DFT results

* Al3Yb, film, in (311) orientation,, around 8 angstroms thick, outermost aluminum swapped out for indium: DFT (r2SCAN) calculated E_gap 0.00 eV
* PbBi2O6 in P-31m: hybrid DFT (HSE06) calculated E_gap 1.48 eV [measured: optical gap = 1.92 eV (PbSb2O6 type, diffuse reflectance)]
* Sn4CdHgSe2Te4 in C2: hybrid DFT (HSE06) calculated E_gap 0.00 eV
* cubic ZnAuPd2 (110) surface in Fm-3m, 6.6 Å slab: WC calculated E_gap 0.00 eV